Simulation summary

1. Cs2SrTe2 [Ibam, #72]: r2SCAN meta-GGA enthalpy of formation -1.49 eV atom⁻¹